Compound & Space group & Method & Static dielectric constant \\
\hline
GaAlN$_2$ & #160 & DFT (PBEsol) & 9 \\